DFT results

compound; symmetry; case; method; remark; result
BeZn3Te4; I-42m; -; r2SCAN; without LO-TO splitting; maximum zone-center phonon frequency (no LO-TO splitting) 428 1/cm
orthorhombic ordered MoGe₀.₅Si₁.₅; Pmm2; on the lattice of Ti2GeSi3; PBEsol; -; "near-Fermi-level density of states (DOS, window half-width ≈ 0.2 eV) 0.347 states/eV per atom; intraband plasma frequency ωp (isotropic average) 3.752 eV; directionally averaged resistivity–mean free path product 17.12 10⁻¹⁶ Ω m²"